Simulation summary

## Bi2Ca2Ba (space group P-3m1)
r2SCAN+rVV10 results
net magnetic moment μ: 0.00 Bohr magnetons per atom

## SnMgP2 (space group I-42d)
r2SCAN results
optical dielectric constant calculated with r2SCAN: 8.09

## Be3CuNa2P3 (space group R3m)
PBEsol results
mass per unit volume: 2.70 g/cm^3

## BeRe2Si3 (space group I4/mmm)
r2SCAN results
net magnetic moment μ: 0.00 Bohr magnetons per atom